Computed values

- 2H-SrNiO3: PBEsol+U hole effective mass (harmonic mean over directions) 1.704 mₑ